V3W3Sb2 (space group R32)
functional: GGA-PBEsol
D(E) averaged from about 0.2 eV below to about 0.2 eV above E<sub>F</sub>: 0.647 states/eV per atom

Ti<sub>2</sub>CrIr<sub>2</sub>CuGa<sub>2</sub> (space group P-4m2), +1.5% strain along the [100] axis, no transverse cell relaxation
functional: GGA-PBEsol
D(E) averaged from about 0.2 eV below to about 0.2 eV above E<sub>F</sub>: 0.533 states/eV per atom
degree of spin polarisation around E<sub>F</sub>: -42.16 %
max. atomic spin moment m<sub>s</sub>: 1.364 μB
energy relative to the unstrained structure: 2.902 meV per atom
uniaxial stress (tension positive): 4.787 GPa

YCuZnGe<sub>2</sub> (space group I4mm)
functional: DFT-LDA
D(E) averaged from about 0.2 eV below to about 0.2 eV above E<sub>F</sub>: 0.292 states/eV per atom

W4IrPt3 (space group Fmm2), +1.6% uniaxial strain along [010]
functional: TPSS
D(E) averaged from about 0.2 eV below to about 0.2 eV above E<sub>F</sub>: 0.579 states/eV per atom

GdPt<sub>3</sub>Ge (space group P4mm), in the unit cell of ScPt<sub>3</sub>Ge
functional: OFR2
D(E) averaged from about 0.2 eV below to about 0.2 eV above E<sub>F</sub>: 0.428 states/eV per atom
degree of spin polarisation around E<sub>F</sub>: -7.39 %
max. atomic spin moment m<sub>s</sub>: 6.650 μB

Pb<sub>2</sub>VO<sub>4</sub> (space group I4/mmm)
functional: optB88-vdW
D(E) averaged from about 0.2 eV below to about 0.2 eV above E<sub>F</sub>: 0.326 states/eV per atom
degree of spin polarisation around E<sub>F</sub>: 89.04 %
max. atomic spin moment m<sub>s</sub>: 0.906 μB

NbW2Pt2Al4 (space group C222), at 4 GPa
functional: r²SCAN
D(E) averaged from about 0.2 eV below to about 0.2 eV above E<sub>F</sub>: 0.628 states/eV per atom

MnFePtNi (space group P4mm), pressure: 12 GPa
functional: rSCAN
remark: not the ground state; doubtful: the cell's symmetry or starting geometry may have kept it from a lower structure
D(E) averaged from about 0.2 eV below to about 0.2 eV above E<sub>F</sub>: 0.593 states/eV per atom
mean carrier speed at the Fermi energy: 3.956 10⁵ m/s
degree of spin polarisation around E<sub>F</sub>: -51.73 %
max. atomic spin moment m<sub>s</sub>: 3.504 μB

NiMo<sub>8</sub> (space group I4/mmm)
functional: r²SCAN
D(E) averaged from about 0.2 eV below to about 0.2 eV above E<sub>F</sub>: 0.974 states/eV per atom
polycrystalline shear modulus in the Voigt-Reuss-Hill approximation: 86.17 GPa
modulus of elasticity (Hill average): 232.8 GPa
single-crystal elastic constant C11: 380.8 GPa
single-crystal elastic constant C12: 197.3 GPa
single-crystal elastic constant C13: 193.2 GPa

Z-phase NbCrN, (100)-plane biaxial strain: +1.6%
functional: DFT-LDA
D(E) averaged from about 0.2 eV below to about 0.2 eV above E<sub>F</sub>: 0.376 states/eV per atom

RhCu2Al3 (space group P-3m1)
functional: optB86b-vdW
D(E) averaged from about 0.2 eV below to about 0.2 eV above E<sub>F</sub>: 0.234 states/eV per atom

TeO2Br2 (space group P4/mmm)
functional: rSCAN
D(E) averaged from about 0.2 eV below to about 0.2 eV above E<sub>F</sub>: 0.516 states/eV per atom

1T'-TaTe<sub>2</sub>, biaxially strained by +3% in the (100) plane, cell otherwise fixed
functional: r2SCAN+D3(BJ)
D(E) averaged from about 0.2 eV below to about 0.2 eV above E<sub>F</sub>: 0.410 states/eV per atom
energy relative to the unstrained structure: 14.01 meV per atom
mean in-plane stress (negative in compression): 2.597 GPa

TaW<sub>2</sub>S<sub>2</sub>Se<sub>4</sub> (space group P3m1)
functional: r²SCAN
D(E) averaged from about 0.2 eV below to about 0.2 eV above E<sub>F</sub>: 0.298 states/eV per atom

Nb<sub>2</sub>TiWC<sub>4</sub> (space group P3m1)
functional: GGA-PBEsol
D(E) averaged from about 0.2 eV below to about 0.2 eV above E<sub>F</sub>: 0.550 states/eV per atom

LaPd<sub>2</sub>Al<sub>2</sub> (space group P4/nmm), biaxially strained by +1.5% in the (001) plane, cell otherwise fixed
functional: GGA-PBEsol
D(E) averaged from about 0.2 eV below to about 0.2 eV above E<sub>F</sub>: 0.710 states/eV per atom

ScNi<sub>4</sub>Zn (space group F-43m), (001)-plane biaxial strain: +0.75%
functional: SG4
D(E) averaged from about 0.2 eV below to about 0.2 eV above E<sub>F</sub>: 0.656 states/eV per atom

A15 Nb3Pt (space group Pm-3n), -3% biaxial strain in the (110) plane, other dimensions held
functional: r2SCAN+SOC
D(E) averaged from about 0.2 eV below to about 0.2 eV above E<sub>F</sub>: 1.117 states/eV per atom
energy relative to the unstrained structure: 50.87 meV per atom
mean in-plane stress (negative in compression): -17.06 GPa

MnRh<sub>5</sub>Cu<sub>2</sub> (space group I4/mmm), (100)-plane biaxial strain: +0.8%
functional: HSE
D(E) averaged from about 0.2 eV below to about 0.2 eV above E<sub>F</sub>: 0.628 states/eV per atom
degree of spin polarisation around E<sub>F</sub>: 28.28 %
max. atomic spin moment m<sub>s</sub>: 4.256 μB
energy relative to the unstrained structure: 1.176 meV per atom
mean in-plane stress (negative in compression): 1.794 GPa

SrHg<sub>2</sub>InBi (space group C2/m), (010)-plane biaxial strain: -1%
functional: BEEF-vdW
remark: doubtful
D(E) averaged from about 0.2 eV below to about 0.2 eV above E<sub>F</sub>: 0.255 states/eV per atom

Ti3Ga4 (space group Immm)
functional: MS1
D(E) averaged from about 0.2 eV below to about 0.2 eV above E<sub>F</sub>: 0.498 states/eV per atom

Ni<sub>4</sub>CoAl<sub>5</sub> (space group P4/mmm)
functional: HSE
remark: doubtful
D(E) averaged from about 0.2 eV below to about 0.2 eV above E<sub>F</sub>: 0.238 states/eV per atom

Sc<sub>4</sub>ZrZn<sub>5</sub> (space group P4/mmm)
functional: GGA-PBEsol
D(E) averaged from about 0.2 eV below to about 0.2 eV above E<sub>F</sub>: 0.934 states/eV per atom
polycrystalline shear modulus in the Voigt-Reuss-Hill approximation: 46.22 GPa
modulus of elasticity (Hill average): 118.3 GPa
single-crystal elastic constant C11: 120.4 GPa
single-crystal elastic constant C12: 74.18 GPa
single-crystal elastic constant C13: 74.07 GPa

Pd2AuCuSn4 (space group P-3m1)
functional: r²SCAN
remark: doubtful
D(E) averaged from about 0.2 eV below to about 0.2 eV above E<sub>F</sub>: 0.355 states/eV per atom

PtAl (space group P6<sub>3</sub>/mmc)
functional: r²SCAN
D(E) averaged from about 0.2 eV below to about 0.2 eV above E<sub>F</sub>: 0.236 states/eV per atom
mean carrier speed at the Fermi energy: 10.38 10⁵ m/s
polycrystalline shear modulus in the Voigt-Reuss-Hill approximation: 40.56 GPa
modulus of elasticity (Hill average): 112.2 GPa
single-crystal elastic constant C11: 176.2 GPa
single-crystal elastic constant C12: 157.1 GPa

1T-TiSe<sub>2</sub>, +1.5% strain along the [1-100] axis, no transverse cell relaxation
functional: rev-vdW-DF2
D(E) averaged from about 0.2 eV below to about 0.2 eV above E<sub>F</sub>: 0.336 states/eV per atom
mean carrier speed at the Fermi energy: 3.555 10⁵ m/s
energy relative to the unstrained structure: 1.386 meV per atom
uniaxial stress (tension positive): 1.634 GPa

HfTaGe (space group I4/mmm)
functional: HSE
D(E) averaged from about 0.2 eV below to about 0.2 eV above E<sub>F</sub>: 0.324 states/eV per atom
polycrystalline shear modulus in the Voigt-Reuss-Hill approximation: 79.32 GPa
modulus of elasticity (Hill average): 205.8 GPa
single-crystal elastic constant C11: 220.2 GPa
single-crystal elastic constant C12: 174.6 GPa
single-crystal elastic constant C13: 101.0 GPa

ordered Zr<sub>1.5</sub>Ti<sub>1.5</sub>Sn (space group P-6m2)
functional: r2SCAN-L
D(E) averaged from about 0.2 eV below to about 0.2 eV above E<sub>F</sub>: 1.004 states/eV per atom

NiRhF<sub>6</sub> (space group R-3), in the unit cell of GeRhF<sub>6</sub>
functional: DFT-LDA
D(E) averaged from about 0.2 eV below to about 0.2 eV above E<sub>F</sub>: 0.740 states/eV per atom
degree of spin polarisation around E<sub>F</sub>: -71.34 %
max. atomic spin moment m<sub>s</sub>: 1.680 μB

Nb3Sb (space group Pm-3n), +2% uniaxial strain along [001], other dimensions held
functional: GGA-PBEsol
D(E) averaged from about 0.2 eV below to about 0.2 eV above E<sub>F</sub>: 0.580 states/eV per atom
energy relative to the unstrained structure: 6.704 meV per atom
uniaxial stress (tension positive): 6.351 GPa

Co<sub>3</sub>Rh<sub>5</sub> (space group P4/mmm)
functional: HSE
D(E) averaged from about 0.2 eV below to about 0.2 eV above E<sub>F</sub>: 0.529 states/eV per atom
degree of spin polarisation around E<sub>F</sub>: -48.42 %
max. atomic spin moment m<sub>s</sub>: 2.308 μB

Cd<sub>3</sub>Sn<sub>2</sub>S<sub>3</sub>Te<sub>2</sub> (space group R3m)
functional: BEEF-vdW
D(E) averaged from about 0.2 eV below to about 0.2 eV above E<sub>F</sub>: 0.088 states/eV per atom